DFT results

Compound  Space group  Case  Functional  Remark  Result
4H-SiC  P63mc  Ga on Si's site next to interstitial F, in its lowest form at each charge  DFT (r2SCAN)  the pair may not be bound; not checked against measurements  relaxation volume ΔV_rel of the -2 charge state, Fermi energy at the valence band edge 13.6 Å^3; relaxation volume of the defect with charge -2, electron chemical potential at the CBM 12.8 Å^3; biaxial strain coefficient of the formation energy ((001) plane, tensile strain positive) in charge state -2, Fermi energy at the valence-band maximum -284 meV/%; strain derivative of the defect formation energy for uniaxial stress along [100] (tensile strain positive), charge state -2, EF at the VBM, minimum over defect orientations -124 meV/%; max ∂E_form/∂ε for [100] uniaxial stress, tension positive, maximum taken over orientations, charge state q = -2, εF = VBM -109 meV/%
ferroelectric orthorhombic hafnium(IV) oxide  -  N_{O}–La_{Hf} center, in its lowest form at each charge  DFT (r2SCAN)  not checked against measurements  relaxation volume in charge state 0 14.5 Å^3; formation energy sensitivity to equibiaxial tensile strain in the (001) plane for the defect with charge 0, ∂E_form/∂ε -195 meV/%; strain derivative of the defect formation energy under uniaxial tension along [100], charge state 0 -97 meV/%